With r2SCAN on r2SCAN+rVV10 geometries, we obtain for an isolated slab with 8 metal-atom layers built from bulk ferroelectric Pca21 HfO$_2$ in the (101) orientation (polar axis [001], 3 added O (peroxo) per side per 36 Å² cell) (remark: not checked against measurements; it may have no barrier to the lower form; only metastable) a vacuum level of the positively polarized surface relative to the negatively polarized surface of -2.88 eV.